Calculated properties

r²SCAN gives the (101) surface of α-MoSi2 in I4/mmm (slab: large) an adsorption energy of H2O by r2SCAN of -0.29 eV.

r²SCAN predicts that AgCs (110) in #221 (slab: large) has an adsorption energy of H2O by r2SCAN of -0.56 eV, an adsorption energy of NH3 by r2SCAN of -0.37 eV and an adsorption energy of H2O less that of NH3 by r2SCAN of -0.195 eV.

r²SCAN gives InAg<sub>4</sub>Mg in #12 an adsorption energy of H2O by r2SCAN of -0.67 eV, an adsorption energy of NH3 by r2SCAN of -0.89 eV and an adsorption energy of H2O less that of NH3 by r2SCAN of 0.226 eV.

r²SCAN predicts that β′-molybdenum trioxide (001) in #14 has an adsorption energy of H2O by r2SCAN of -0.86 eV.

r²SCAN predicts that SnGa<sub>3</sub>Co<sub>4</sub> (11-20) in #166 has an adsorption energy of H2O by r2SCAN of -0.40 eV, an adsorption energy of NH3 by r2SCAN of -0.75 eV and an adsorption energy of H2O less that of NH3 by r2SCAN of 0.354 eV.

r²SCAN gives SnAgCu<sub>2</sub> (10-12) in #194 an adsorption energy of H2O by r2SCAN of -0.38 eV, an adsorption energy of NH3 by r2SCAN of -0.60 eV and an adsorption energy of H2O less that of NH3 by r2SCAN of 0.212 eV.

r²SCAN gives the (111) surface of MgIr7 in Fm-3m an adsorption energy of H2O by r2SCAN of -0.77 eV, an adsorption energy of NH3 by r2SCAN of -1.18 eV and an adsorption energy of H2O less that of NH3 by r2SCAN of 0.411 eV.

r²SCAN gives Al<sub>2</sub>GaAg<sub>8</sub> in #12 an adsorption energy of H2O by r2SCAN of -0.45 eV, an adsorption energy of NH3 by r2SCAN of -0.68 eV and an adsorption energy of H2O less that of NH3 by r2SCAN of 0.23 eV.